According to r2SCAN meta-GGA, a freestanding 0.66-nm-thick (100)-oriented thin film of columbium (Nb) in Im-3m (4 atomic layers) (remark: magnetic here, unlike the bulk, perhaps spuriously) has a geometry-optimised interlayer separation (layers 1 and 2 from the top) of 1.494 Å, a geometry-optimised interlayer separation (layers 2 and 3 from the top) of 1.668 Å and a geometry-optimised interlayer separation (layers 3 and 4 from the top) of 1.494 Å.

According to rev-vdW-DF2, a single Cu adatom on Ru(0001), with a full layer of H in fcc hollows (remark: the same calculation in r2SCAN+rVV10 missed its lab check on metal adatoms) has an adatom adsorption energy E_ads (gas-phase atom as zero, negative if bound) of -2.422 eV.

At the RPBE ΔSCF on r2SCAN+rVV10 geometries level, an O atom (in CO; bonded to C) of reacted Mo(CO)6 (split into C5MoO5 (on Al and Ru) and CO (on Al and Ru)) on bare, unpassivated (110) RuAl (coverage 1.00 per nm²) (remark: its lab check passed, but had no case like this; other products may be lower) shows an E_B(O 1s) (E_F = 0, calibrated to one experimental line) of 530.75 eV.

At the ωB97M-V//ωB97X-D3(BJ) level, the reaction W(CO)(N2)(g) → W(CO)(g) + N2(g) (remark: not checked against measurements; a ground state's spin is unsure) shows a D_0 of 0.72 eV.

According to LAK on r2SCAN geometries, an O atom (bonded to 2 In and 2 Zn; 3.61 Å from the defect) at interstitial H (charge -1; as H on metal; nearest metals Zn at 1.7 Å, In at 1.9 Å, In at 2.6 Å, Zn at 2.7 Å and In at 3.0 Å) in amorphous mixed oxide of indium, gallium and zinc in the atomic proportions 2:1:1 (remark: such values missed their lab check; a learned potential made the glass; usually not the lowest form at this charge) has a ¹⁷O quadrupole coupling constant (C_Q) of 3.04 MHz.

According to ωB97M-V//ωB97X-D3(BJ), the Br⁻ + BI2⁺ ion-pair channel of gas-phase BBrI2 under electron impact (remark: not checked against measurements) has a 0 K thermochemical threshold energy of 7.70 eV.

According to LAK on r2SCAN geometries, an O atom (bonded to 3 In at 2.05 to 2.15 Å) in amorphous mixed oxide of indium, gallium and zinc in the atomic proportions 3:1:2 (defect-free, quenched sample 5) (remark: such values missed their lab check; a learned potential made the glass) has a ¹⁷O quadrupole coupling constant (C_Q) of 5.13 MHz.

According to DFT (PBEsol), brookite TiO2 with 1 Si for Ti in 8 formula units (stress-free) (remark: the same calculation in r2SCAN+rVV10 missed its lab check; these methods wrongly put other TiO2 phases below rutile; the brookite cell's phonons weren't tested) has an E − E_rutile of -41.8 meV per formula unit.